{"compound": "H2O2 on unpassivated, bare Rh(111)", "system": "adsorbed as the whole molecule, 1.01 per square nanometre", "method": "RPBE", "remark": "at best metastable, as a reacted form is lower in r2SCAN+rVV10", "shortest bond from adsorbate O to surface Rh [Å]": 2.36}
{"compound": "single Rh adatom on a free-standing pristine 1T-ZrS2 monolayer", "method": "RPBE on r2SCAN+rVV10 geometries", "remark": "not checked against measurements; may not be converged", "barrier to pass through the sheet from where it lands [eV]": 2.10}
{"compound": "bare W(110)", "system": "(cyclopentadienyl)tris(dimethylamido)hafnium adsorbed on a full inhibitor layer of hexanethiol (bound by HexSH → C6H13S* + ½ H2; 6.1 per nm²), less one molecule per cell,, 1.48 nm² cell", "method": "r2SCAN+rVV10", "remark": "not checked against measurements; the reference layer relaxed to a lower form", "molecular adsorption energy (negative if bound) [eV]": -0.77}
{"compound": "gas-phase reaction MoCl → Mo + Cl", "method": "PBE0-D3(BJ)", "bond dissociation enthalpy at 298 K [kJ/mol]": 366.5, "reaction entropy at 298 K and 1 bar [J/(mol K)]": 88}
{"compound": "F_O defect in amorphous InGaZnO4", "system": "averaged over sites", "method": "DD-PBE0", "remark": "a learned potential made the glass; not checked against measurements; some sites trap no further electrons; some of its traps are shallow in r2SCAN, and may ionise in a larger cell", "transition level below conduction band (+1/-1) [eV]": -0.40}
{"compound": "the gas-phase dissociative ionization e⁻ + GeMe3(SMe) → GeMe3 + SMe⁺ + 2 e⁻", "method": "r2SCAN-D4//ωB97X-D3(BJ)", "remark": "not checked against measurements", "thermochemical threshold energy at 0 K [eV]": 12.31}
{"compound": "substrate-free ZrO2 film with a thickness of 6 cation layers, cut parallel to the (010) plane of the polar Pca21 crystal", "system": "uncapped clean surfaces, c-axis polar", "method": "r2SCAN+rVV10", "remark": "not checked against measurements", "mean bond length of O bound to 2 cations (at the surface) [Å]": 1.99, "mean Bader charge of O bound to 2 cations (at the surface) [e]": -1.23, "mean bond length of O bound to 4 cations (at the surface) [Å]": 2.23, "mean Bader charge of O bound to 4 cations (at the surface) [e]": -1.38}
{"compound": "fourth transition state in the aqueous cleavage of the Si-O bond of Si(OH)2F-OSiH3 (a cluster model of SiO2) by acid hydrolysis with H3O⁺", "system": "6 further explicit waters, etchant at 1 mol/L, associative path; at this point: Si-O breaks", "method": "ωB97M-V/SMD//B3LYP-D4", "Si-O Wiberg bond order (bond to the leaving group)": 0.21, "intrinsic atomic orbital charge on the central Si [e]": 1.96, "intrinsic atomic orbital charge on the leaving O [e]": -0.87}